{"compound": "clean W(110) vs. a-Si₃N₄ bearing 4.3 NH₂/nm² and 4.3 NH/nm²", "system": "initial uptake of MoCl5 after the inhibitor 2,2,6,6-tetramethyl-3,5-heptanedione (enol) (100 Pa; a full layer wherever it stays), partial pressure of the precursor: 10 Pa", "method": "transition-state theory on optB88-vdW//r2SCAN+rVV10 (no better than guessing on published processes)", "remark": "r2SCAN+rVV10 missed its lab check on sticking probabilities; first steps on ideal surfaces, not a film's selectivity; one patch of a glass that a learned potential made; the slab has a lower form; this approach missed its lab check on selectivity; uptake on Si3N4 may be too high; uptake on W(110) may be too high", "orders of magnitude by which uptake on W(110) is faster than on Si₃N₄ at 250 °C": 16.1, "orders of magnitude by which uptake on W(110) is faster than on Si₃N₄ at 400 °C": 13.8, "orders of magnitude by which uptake on W(110) is faster than on Si₃N₄ at 550 °C": 12.4}